When SmAlO3 (Pnma) is measured, the longitudinal speed of sound is 6.74 km/s (perovskite structure, polycrystal) and the transverse speed of sound is 4.14 km/s (perovskite, isotropic aggregate). orthorhombic SmAlO₃ was studied in DFT-r2SCAN, where its B/G ratio equals 1.60, its longitudinal wave velocity equals 7.14 km s⁻¹, its vt equals 4.17 km s⁻¹, its average sound velocity equals 4.62 km s⁻¹, its TD equals 630 K and its κ_min equals 1.8 W/(m·K).
Within DFT-r2SCAN, Sr2SiO4 (Fddd) is found to have a B/G ratio of 3.03, a longitudinal wave velocity of 5.62 km s⁻¹, a vt of 2.69 km s⁻¹, an average sound velocity of 3.03 km s⁻¹, a TD of 365 K and a κ_min of 1.0 W/(m·K).
Within DFT-r2SCAN, Zn₃Mo₂O₉ (P2₁/m, No. 11) is found to have a B/G ratio of 1.84, a longitudinal wave velocity of 4.53 km s⁻¹, a vt of 2.54 km s⁻¹, an average sound velocity of 2.83 km s⁻¹, a TD of 345 K and a κ_min of 0.89 W/(m·K).
Within r2SCAN+rVV10, RbTlSiSe₂S (C2/m, No. 12) is found to have a B/G ratio of 2.07, a longitudinal wave velocity of 2.53 km s⁻¹, a vt of 1.37 km s⁻¹, an average sound velocity of 1.53 km s⁻¹, a TD of 147 K and a κ_min of 0.31 W/(m·K).